First-principles data

* Ni$_{2}$IrS$_{4}$ (Imma): r²SCAN states at the Fermi level 0.60 per eV per atom
* Nb$_{3}$VRu$_{4}$ (P4/mmm): r²SCAN permittivity at 633 nm (ε1) 8.0, permittivity at 633 nm (ε2) 31
* CaPt$_{4}$Sn$_{12}$ (Im$\bar{3}$): r²SCAN shear modulus 14.1 GPa, Young's modulus 40.2 GPa, Poisson ratio 0.42, density 8.79 g/cm³, hydrostatic bulk modulus 84.5 GPa, universal anisotropy index 3.8
* C$_{7}$H$_{5}$BrN$_{2}$S (P$\bar{1}$): r²SCAN+rVV10 energy above hull 355 meV/atom, cohesive energy 4.89 eV/atom, density 1.93 g/cm³
* La$_{5}$RuAg (C2/c): r²SCAN formation energy -0.15 eV/atom
* Sr9Ge3N2 (P-3m1): r²SCAN electrons outside the atoms per formula unit 0.42
* Ni$_{14}$RhAu (Amm2): r²SCAN states at the Fermi level 0.95 per eV per atom
* La$_{3}$NiBi (Pnma): r²SCAN+rVV10 nearest neighbours (La–Ni) 2.45 Å, nearest neighbours (La–Bi) 3.38 Å
* Cs3PmTm2Te6 (C2/m): r²SCAN+rVV10 hole mass (along a) 0.38 m_e, hole mass (along b) 0.38 m_e, hole mass (normal to the ab plane) 2.8 m_e
* ZnCr$_{3}$O(PO$_{4}$)$_{3}$ (P2$_{1}$/m): HSE computed band gap 3.56 eV
* TiAl$_{2}$Si (I4/mmm): r²SCAN wavelength (dip in reflectance) 700 nm, reflectance (dip in reflectance) 55 %
* MgCuSi2As4 (I-4): r²SCAN shear modulus 22.2 GPa, Young's modulus 60.3 GPa, Poisson ratio 0.36, density 4.21 g/cm³, hydrostatic bulk modulus 71.1 GPa, universal anisotropy index 1.1
* Rb$_{4}$BeO$_{3}$ (P$\bar{1}$): r²SCAN mean Bader basin volume (Rb) 25.5 Å³, mean Bader basin volume (Be) 1.7 Å³, mean Bader basin volume (O) 19.4 Å³
* LaCu$_{3}$Si$_{2}$ (C2/m): r²SCAN field gradient Vzz (La) -2.33 ×10²¹ V/m², field gradient's asymmetry (La) 0.96, quadrupole coupling size (La) 11.6 MHz, highest NQR line (La) 2.24 MHz
* La$_{2}$Mo$_{2}$O$_{9}$ (LAMOX) (P1): HSE computed least direct gap 4.52 eV, computed band gap with spin-orbit coupling 4.46 eV
* LaMo$_{2}$SbO$_{9}$ (C2/c): r²SCAN mean Bader basin volume (La) 18.1 Å³, mean Bader basin volume (Mo) 11.2 Å³, mean Bader basin volume (Sb) 23.3 Å³, mean Bader basin volume (O) 17.2 Å³
* Sc$_{5}$ZrPt$_{4}$ (P4/mmm): r²SCAN nearest neighbours (Sc–Pt) 2.83 Å, nearest neighbours (Sc–Zr) 3.21 Å
* BaPd$_{5}$Au$_{7}$ (Imm2): r²SCAN mean Bader basin volume (Ba) 22.6 Å³, mean Bader basin volume (Pd) 16.2 Å³, mean Bader basin volume (Au) 19.6 Å³
* Cs$_{2}$YCuI$_{6}$ (C2/m): r²SCAN+rVV10 mean Bader charge (Cs) 0.84 e, mean Bader charge (Y) 1.96 e, mean Bader charge (Cu) 0.48 e, mean Bader charge (I) -0.68 e
* SnAs$_{2}$O$_{7}$ (P2$_{1}$/c): r²SCAN shifted to the HSE06 gap refractive index at 589 nm (along b) 1.75, refractive index at 589 nm (nearly perpendicular to the ab plane) 1.76, refractive index at 589 nm (at 4° from a) 1.77
* Sc$_{2}$RhIr (P4/mmm): r²SCAN wavelength (dip in reflectance) 410 nm, reflectance (dip in reflectance) 27 %
* Ga$_{4}$Bi (Imma): r²SCAN electrons per atom (filled shells, Bi 6p) 2.8, band centre from the Fermi level (filled shells, Bi 6p) -2.82 eV
* Zr$_{2}$Pd$_{2}$Bi (P4/mbm): r²SCAN interband ε2 (0.5 eV) 34, interband ε2 (0.75 eV) 38, interband ε2 (1 eV) 53, interband ε2 (1.25 eV) 36, interband ε2 (1.5 eV) 31, interband ε2 (2 eV) 25
* SrYGa2 (P4/mmm): r²SCAN elastic constant (C11) 64.9 GPa, elastic constant (C12) 43.8 GPa, elastic constant (C13) 31.3 GPa, elastic constant (C33) 81.4 GPa, elastic constant (C44) 33.8 GPa, elastic constant (C66) 46.7 GPa